At the HSE06 level, a (100)-oriented Nd$_7$S$_6$Cl$_9$ surface [P2/c] (terminated by half a plane of Cl over Cl and Nd, from the bulk band edges) (remark: 4f levels left out) shows an electron affinity of 2.77 eV.
According to r²SCAN+U, a (110)-oriented VSiO$_3$ surface [C2/c] (terminated by O over V, from the bulk band edges) has an electron affinity of 1.76 eV.
According to r²SCAN, the (101) surface of PbGaO(BO3) [Pnma] (ending in O over B, Pb, 2 O, Pb and O, from the bulk band edges) has an electron affinity of 3.29 eV.
According to HSE06, a (10-12)-oriented Ca$_2$SnSe$_3$ surface [P-3m1] (terminated by Ca$_2$SnSe$_3$ over Ca$_2$SnSe$_3$, from the bulk band edges) has an electron affinity of 2.34 eV.
According to HSE06, a (001)-oriented Cu$_3$Ga$_2$(SeO$_3$)$_6$ surface [P2$_1$/c] (terminated by O (out of SeO) over half a plane of O, Se (out of SeO) and 2 O, from the bulk band edges) has an electron affinity of 5.21 eV.
At the r²SCAN level, a (001)-oriented scheelite-type LiBiF$_4$ surface (terminated by 2 F over LiBi, from the bulk band edges) shows an electron affinity of 2.99 eV.
According to HSE06, a (100)-oriented ordered AlSb$_{0.125}$As$_{0.875}$ surface [F-43m] (terminated by half a plane of Al over SbAs$_3$, from the bulk band edges) has an electron affinity of 3.83 eV.
According to r²SCAN+rVV10, the (101) surface of C2H3KS3 [P21/c] (ending in H over H (out of CH), CH (out of KCHS), S, S, KS (out of KCHS), C (out of CH) and H, from the bulk band edges) has an electron affinity of 2.78 eV.
At the r²SCAN+rVV10 level, a (001)-oriented Mg$_2$AuGaSe$_4$ surface [I-42m] (terminated by half a plane of Mg over 2 Se, from the bulk band edges) shows an electron affinity of 5.19 eV.
At the HSE06 level, a (111)-oriented monoclinic perovskite bismuth scandate surface (terminated by half a plane of O over Bi, from the bulk band edges) shows an electron affinity of 2.11 eV.
According to r²SCAN, the (101) surface of Ba2SrBN3 [P4/mmm] (ending in half a plane of Sr over Ba, from the bulk band edges) (remark: The ionisation energy lies outside the usual range, so it may be wrong) has an electron affinity of 0.08 eV.
According to HSE06, a (001)-oriented monoclinic BaF7Nb surface [P2_1/m] (F-terminated, with F beneath, from the bulk band edges) has an electron affinity of 4.03 eV.
At the r²SCAN level, the (100) surface of TaVO5 [P21/c] (ending in O over V and 2 O, from the bulk band edges) shows an electron affinity of 6.20 eV.
At the HSE06 level, a (010)-oriented Ca$_2$TiO$_4$ surface [Fddd] (terminated by 2 O over Ca, from the bulk band edges) shows an electron affinity of 2.43 eV.
According to r²SCAN, the (001) surface of KInP2O7 [P21/c] (ending in half a plane of O over O, from the bulk band edges) has an electron affinity of 2.88 eV.
According to r²SCAN, the (001) surface of Na2Te2O5 [C2/c] (ending in O over Te, Na, 2 O, O, Te, Na, 2 O, Na, Te, O, 2 O, Na, Te, O and TeO, from the bulk band edges) has an electron affinity of 2.11 eV.
At the HSE06 level, a (010)-oriented (NH$_4$)$_2$VOF$_4$ surface [Pna2$_1$] (terminated by H over H (out of NH$_2$), NH (out of NH$_2$) and F, from the bulk band edges) shows an electron affinity of 1.46 eV.
At the r²SCAN+rVV10 level, a (001)-oriented BeSiSb$_2$ surface [I-42d] (terminated by half a plane of BeSi over 2 Sb, from the bulk band edges) shows an electron affinity of 4.11 eV.
At the r²SCAN+U level, a (10-10)-oriented Zn$_2$Ni$_3$O$_8$ surface [P6$_3$mc] (terminated by 2 O over Zn$_2$NiO, from the bulk band edges) shows an electron affinity of 6.55 eV.
At the r²SCAN level, a (110)-oriented calcium pyrotantalate surface [C2/m] (terminated by O over O and Ca, from the bulk band edges) shows an electron affinity of 2.31 eV.
At the r²SCAN level, a (0001)-oriented bismuth sulfate surface [R-3] (terminated by Bi over 3 O, from the bulk band edges) shows an electron affinity of 2.60 eV.
At the r²SCAN level, a (001)-oriented tetragonal double perovskite WCdSr<sub>2</sub>O<sub>6</sub> surface [I4/m, tetragonal] (top layer a half layer of Sr, then O, from the bulk band edges) shows an electron affinity of 0.97 eV.
At the HSE06 level, a (111)-oriented CaMnF$_6$ surface [Fm-3m] (terminated by half a plane of Ca over 3 F, from the bulk band edges) shows an electron affinity of 5.04 eV.
According to HSE06, a (210)-oriented ordered Ga$_{0.75}$Al$_{0.25}$Sb surface [P-43m] (terminated by half a plane of Ga over 2 Sb, from the bulk band edges) has an electron affinity of 3.66 eV.